First-principles data

Crystal & System & Method & Remark & Initial-state contribution to the defect-induced C 1s binding-energy shift ΔEB of an individual atom 3.0 Å from the defect center (algebraically higher of 2 distinct shifts at that distance) [eV] & Mean initial-state C 1s core-level shift (CLS) in binding energy due to the defect for 3 atoms at 3.1 Å from its centre [eV] & Initial-state N 1s XPS shift produced by the defect at a single atomic site 3.1 Å from its center [eV] & Initial-state Si 2p XPS shift produced by the defect at a single atomic site 3.2 Å from its center [eV] & Initial-state O 1s XPS shift produced by the defect at a single atomic site 3.4 Å from its center [eV] & Initial-state Si 2p XPS shift produced by the defect at a single atomic site 3.5 Å from its center [eV] \\
\hline
SiO2/4H-SiC(11-20) structure after nitridation & C dangling bond (backed by three Si) (charge -1; 0.7 Å into the 4H-SiC from the interface; nearest its centre are C at 0.0 Å, Si at 1.8 Å and Si at 1.8 Å) in a stack & PBEsol on HSE06 geometries & atoms' shifts narrowly missed their lab check; one small model of the interface & -0.55 & -0.60 & -0.56 & -0.52 & -0.56 & -0.48 \\